As measured, CaMnSi2O6 (C2/c) has a density of 3.522 g/cm³ (johannsenite, from X-ray cell). At the HSE06 level, CaMnSi2O6 (space group C2/c) shows a calculated minimum direct energy gap of 4.86 eV, a calculated density of 3.52 g cm⁻³ and a formation energy with respect to competing phases of 10 meV atom⁻¹.
At the r²SCAN+rVV10 level, monoclinic ScInTe3 (space group No. 12) shows a calculated minimum direct energy gap of 0.54 eV.
At the HSE06 level, cubic Pb3SnTe4 (space group No. 221) shows a calculated minimum direct energy gap of 0.38 eV and a calculated Eg (with SOC) of 0.00 eV.
At the HSE06 level, BaMg3GeN4 (space group P-1) shows a calculated minimum direct energy gap of 3.71 eV, a calculated density of 4.62 g cm⁻³ and a formation energy with respect to competing phases of -50 meV atom⁻¹.
At the HSE06 level, BiSbO4 (space group P21/c) shows a calculated minimum direct energy gap of 4.28 eV.
At the HSE06 level, tetragonal MgCd2ZnTe4 (space group No. 82) shows a calculated minimum direct energy gap of 2.12 eV.
At the HSE06 level, tetragonal PrTaO4 (space group No. 141) (remark: 4f levels left out) shows a calculated minimum direct energy gap of 6.13 eV.
According to HSE06, Nb4O5 (space group P42/nmc) has a calculated minimum direct energy gap of 0.90 eV.
According to HSE06, Ag2CdSnTe4 (space group I-4) has a calculated minimum direct energy gap of 0.77 eV and a calculated Eg (with SOC) of 0.53 eV.
At the HSE06 level, orthorhombic Zr2Ti3Ge5O15 (space group No. 25) shows a calculated minimum direct energy gap of 2.49 eV and a calculated Eg (with SOC) of 1.97 eV.
According to HSE06, rhombohedral Mn3WO6 (space group No. 148) has a calculated minimum direct energy gap of 2.68 eV and a calculated Eg (with SOC) of 2.61 eV.
According to HSE06, triclinic TlAgPbAs2S5 (space group No. 2) has a calculated minimum direct energy gap of 2.34 eV.